Within PBEsol, Nb2Se5 (space group P2/m) is found to have a mean distance from the Se site to its first shell of neighbours of 2.527 Å.